## ordered In0.25Ga0.75Te (P63mc)
r2SCAN+rVV10 results
lattice thermal conductivity κ_a at 300 K from r2SCAN BTE calculations: 11.80 W/mK
lattice thermal conductivity along the b axis at 300 K (BTE, r2SCAN): 11.80 W/mK
r2SCAN BTE lattice thermal conductivity along c at 300 K: 0.54 W/mK
κ-weighted median phonon MFP (r2SCAN, BTE, 300 K): 92.3 nm
direction-averaged phonon thermal conductivity of the isotopically pure crystal at 300 K from the Boltzmann transport equation with r2SCAN: 8.38 W/mK
r2SCAN BTE 4ph share of heat-carrying phonon scattering at T = 300 K: 13.2 %

## ordered ZnSn0.5Si0.5P2 (I-4)
DFT-r2SCAN results
κ_L along the highest-κ direction at 300 K (r2SCAN, BTE): 28.85 W/mK

## SnBi2Te4 (R-3m)
vdW-DF-cx results
ρ: 7.48 g/cm³
E_hull (compound itself excluded from the hull): 0 meV per atom
expt.: density = 7.49 g/cm³ (trigonal, calculated from lattice parameters)

## ZrHf2GeO8 (I-42m)
an optimally tuned hybrid with spin-orbit coupling results
theoretical VBM–CBM gap: 6.65 eV

## GeSeS (I212121), wavelength: 980, thickness: 1500, diameter: 30, bias: 3, gap: HSE06, bands: hse06
a photodiode's simulation (drift-diffusion, with HSE06's gap and carriers and r2SCAN+rVV10's spectrum) results
remark: for evenly absorbed light, since the calculation absorbs none
bandwidth (BW) as a photodiode: 3.75 GHz
photodiode saturation current density: 803.7 A/cm²

## Zn2BaO3 (Immm)
DFT-HSE06 results
magnetization M: 0.00 μB/atom

## scheelite-type Mo2CeNaO8 (I-4)
r2SCAN+U results
ρ: 4.91 g/cm³
E_hull (compound itself excluded from the hull): -41 meV per atom

## Ti2Sc2O7 (Fd-3m)
r2SCAN+rVV10 results
magnetization M: 0.00 μB/atom

## Ca4PBr5 (C2/m)
DFT-r2SCAN results
theoretical VBM–CBM gap: 2.41 eV

## In2Si2O7 (P21/c)
Boltzmann equation in r2SCAN results
relative coherence contribution to the lattice thermal conductivity at 300 K (BTE, r2SCAN): 4.26 %
lattice thermal conductivity anisotropy ratio κ_max/κ_min at 300 K (BTE, r2SCAN): 1.33
worst-direction phonon thermal conductivity k_ph at 300 K (Boltzmann transport, r2SCAN): 6.12 W/mK
average phonon broadening relative to mode frequency at 300 K from the BTE with the r2SCAN functional: 1.64 %
average lattice thermal conductivity at 300 K from the Boltzmann transport equation with r2SCAN: 6.83 W/mK
isotropically averaged lattice contribution to the thermal conductivity for a crystallite size of 20 nm at 300 K (DFT, r2SCAN): 2.59 W/mK

## Ni3GeS4 (C2)
DFT-r2SCAN results
G: 37 GPa
elastic modulus: 97 GPa

## Zn2SrO3 (Pmn21)
r2SCANh results
theoretical minimum direct band gap: 2.95 eV
ρ: 5.38 g/cm³
E_hull (compound itself excluded from the hull): 78 meV per atom